Simulation summary

## gas-phase reaction Mo((CH3)3CN)2(N(CH3)2)2 → Mo((CH3)3CN)2(CH3NCH2) + HN(CH3)2
RPBE//PBE0-D3(BJ) results
remark: the same calculation in ωB97M-V missed its lab check on main-group barriers; the saddle lies below the separated products
ΔH‡_298 (single step): 160.0 kJ mol⁻¹

## RuCl4(g) + 2 H2(g) → Ru(s) + 4 HCl(g)
RPBE//rev-vdW-DF2 results
remark: this method missed its lab check, putting depositions too far uphill
ΔE_rxn (electronic): -1.73 eV
Gibbs free energy change at 200 °C for gaseous reactants and products each at 1 bar: -2.34 eV
Gibbs free energy change at 300 °C for gaseous reactants and products each at 1 bar: -2.47 eV
Gibbs free energy change at 400 °C for gaseous reactants and products each at 1 bar: -2.60 eV

## wet-etch step in which aqueous HF2⁻ and NH4⁺ together break the Si-O bond of the SiO2 model SiF3-OSiH3, 3 further explicit waters, etchant at 1 mol/L, its parts already together, associative path
ωB97M-V/C-PCM//B3LYP-D4 results
remark: this method missed its lab check
Gibbs free energy change from the separated reactants to the product complex at 25 °C: -29.7 kJ mol⁻¹

## gaseous C(OH)2⁺, doublet, cation of: dihydroxocarbon
ωB97X-D3(BJ) results
zero-point energy: 0.899 eV
lowest harmonic vibrational wavenumber: 505 cm^-1
largest harmonic wavenumber: 3668 cm^-1

## R3m-phase InGaZnO4 doped on the Ga site at W/(W + Ga) = 25 at.% (3.1×10²¹ W atoms/cm³), crystal with Ga and Zn in separate layers, periodic array of neutral dopants, at the undoped r2SCAN lattice, site symmetry m, no spin-orbit coupling
HSE06 on r2SCAN geometries results
remark: not checked against measurements; another form is close in energy, and other methods may prefer it; dopant states pin the Fermi level, so the carrier count is an estimate
band velocity relative to the undoped band's (corrected for the array's band folding, conduction band, at the level that 0.5 electrons per dopant would reach): 0.88
spectral weight kept by the unfolded band (conduction band, at the level that 0.5 electrons per dopant would reach): 81 %
share of the band on W (conduction band, at the level that 0.5 electrons per dopant would reach): 9.7 %
share of the band on the replaced atom before doping (conduction band, at the level that 0.5 electrons per dopant would reach): 4.5 %

## an N vacancy near the interface of Al2O3 on GaN(0001), 0.9 Å into the GaN from interface 2, the N face, (000-1), of GaN against Al2O3, at a site bonded to 1 Al + 3 Ga
HSE06 results
remark: one site in one model; this method missed its lab check
Fermi contact coupling of 69Ga at the atom carrying the most spin, charge state +2: 185.2 MHz

## CH2CCCHCHCHC adsorbed on Rh(211)
rev-vdW-DF2 results
net Bader charge of the adsorbate: -0.75 e
change in work function due to adsorption of one adsorbate per 1.07 nm²: -0.65 eV
maximum harmonic vibrational wavenumber of the adsorbate: 3072 cm^-1

## InGaZnO4 in the amorphous phase, Ga atom (bonded to 4 O and 1 H; to 4 O without the defect; 1.80 Å from the defect) at interstitial H (charge -1; as H on metal; nearest metals Zn at 1.8 Å, Ga at 1.8 Å, In at 2.1 Å, In at 2.7 Å and Zn at 3.1 Å)
r2SCAN results
remark: such values missed their lab check; a learned potential made the glass; usually not the lowest form at this charge; the sign means little, as η is near 1
C_Q (e²qQ/h) of ⁷¹Ga: 14.0 MHz
EFG asymmetry parameter η: 0.95

## MgCp2 adsorbed on Ge(100)-(2×1), with one Cl on each dimer atom, coverage 0.78 per nm², intact
RPBE-D3//r2SCAN+rVV10 results
remark: not checked against measurements; at best metastable, as a reacted form is lower in r2SCAN+rVV10
adsorption energy (negative if bound): -0.43 eV

## gaseous Fe(C4H6), name: (butadiene)iron
r2SCAN-D4//ωB97X-D3(BJ) results
remark: the triplet is spin-contaminated, so the true gap may differ much
triplet energy relative to the quintet (without ZPE): 0.39 eV

## gas-phase dissociative ionization e⁻ + SiMeI3 → SiI3⁺ + CH3 + 2 e⁻
PBE0-D3(BJ)//ωB97X-D3(BJ) results
remark: not checked against measurements
thermochemical threshold at 0 K: 10.78 eV

## gaseous HfH2F⁻, singlet, anion of: fluorodihydridohafnium
B2GP-PLYP-D3(BJ)//ωB97X-D3(BJ) results
singlet–triplet electronic energy gap (ET − ES): 0.37 eV

## NH/Mo(321), 1.11 nm² cell
rev-vdW-DF2 results
work function Φ at 0.9 nm⁻²: 4.28 eV
average Bader charge per adsorbate at a coverage of 0.9 nm⁻²: -0.95 e
work function Φ at 3.6 nm⁻²: 3.76 eV
average Bader charge per adsorbate at a coverage of 3.6 nm⁻²: -0.95 e
work function Φ at 5.4 nm⁻²: 3.40 eV
average Bader charge per adsorbate at a coverage of 5.4 nm⁻²: -0.95 e

## antipolar Pbca Hf0.5Zr0.5O2 (001) slab in vacuum (8 cation layers), indexed on a 10.0 × 5.2 × 5.1 Å cell, Hf and Zr in alternate planes, bare
r2SCAN+rVV10 results
remark: this method missed its lab check
cation interlayer relaxation Δd_1,2 vs. bulk (counted from the surface inward, top and bottom averaged): -1.6 %
cation interlayer relaxation Δd_2,3 vs. bulk (counted from the surface inward, top and bottom averaged): 0.1 %
cation interlayer relaxation Δd_3,4 vs. bulk (counted from the surface inward, top and bottom averaged): 0.0 %
cation interlayer relaxation Δd_4,5 vs. bulk (counted from the surface inward, top and bottom averaged): 0.0 %

## surface reaction AlH_ad → Al_ad + H_ad on the Al termination of RuAl(100)
harmonic transition-state theory on r2SCAN+rVV10//rev-vdW-DF2 results
remark: the same calculation in rev-vdW-DF2 missed its lab check on barriers
log₁₀ of the forward rate constant kf (s⁻¹) at 200 °C: 2.8
log₁₀ of the forward rate constant kf (s⁻¹) at 300 °C: 4.5
log₁₀ of the forward rate constant kf (s⁻¹) at 400 °C: 5.7
base-10 logarithm of the per-site reverse rate constant in s⁻¹ at 300 °C and unit coverages: 8.9

## wurtzite GaN (P63mc), As on N's site next to a vacancy of N, charge 0, spin 1/2, about Cs symmetry, nucleus: As with 4 Ga at 2.27 to 2.31 Å, part of the defect, 3.56 Å from the atom with the most spin
DD-PBE0 on HSE06 geometries results
remark: the isotropic part lacks core polarization
⁷⁵As isotropic hyperfine coupling constant a_iso: -18.8 MHz
b(⁷⁵As) (anisotropic hf term, A∥ = a + 2b): -1.46 MHz